Calculated properties

Calculations on ZnIn<sub>2</sub>SnN<sub>4</sub> (zinc indium tin nitride) (space group Pmm2) with HSE06 yield a calculated band gap of 0.29 eV. Calculations on Pt<sub>6</sub>AlIn intermetallic (space group Fm-3m) with PBEsol yield a calculated band gap of 0.00 eV. With HSE06, we obtain for a (100)-oriented surface of BaCo<sub>2</sub>Ga<sub>5</sub> intermetallic (space group Immm) (t<sub>film</sub> = 10.1 Å) a calculated band gap of 0.00 eV. Calculations on Hf4Fe (space group I4/m) with PBEsol yield a calculated band gap of 0.00 eV. With HSE06, we obtain for a (010)-oriented surface of TiCoNi<sub>4</sub>Al<sub>4</sub> intermetallic (space group Cm) (t<sub>film</sub> = 6.1 Å) a calculated band gap of 0.00 eV. With r²SCAN, we obtain for a (10-10)-oriented surface of Ga<sub>5</sub>AlN<sub>3</sub>As<sub>3</sub> (space group P31m) (t<sub>film</sub> = 5.3 Å) a calculated band gap of 1.05 eV. With HSE06+D3(BJ), we obtain for Ca2HFBrCl (space group No. 24) a calculated band gap of 5.47 eV. Calculations on a (311) slab of Li<sub>2</sub>O (lithium oxide) (≈14 Å thick, Li → Cu substitution at the outermost Li sites) with PBEsol yield a calculated band gap of 1.92 eV.